Calculated properties

Crystal; Symmetry; System; Theory; Remark; ⁹¹Zr Fermi contact term A_iso [MHz]
monoclinic ZrO2; P21/c; Cl on O's site next to Si on Zr's site, charge 0, spin 1/2, on the O site with 3 Zr at a mean 2.09 Å, about C1 symmetry, nucleus: Zr with 7 O at 2.05 to 2.32 Å, 5.65 Å from the atom with the most spin; DD-PBE0 on HSE06 geometries; "hardly checked against measurements for such a metal; this charge is never the stable one; much of the isotropic part may be the PAW potential's error; the isotropic part is numerically unsure by about 3 MHz; the orbital term is left out, and may be large; the isotropic part lacks core polarization"; -6.63